Simulation summary

rMGGAC gives C2F6Hg2O6S2 (space group P-1) (remark: doubtful) a directional harmonic mean hole mass ⟨1/m$_h$*⟩⁻¹ of 4.756 m_e.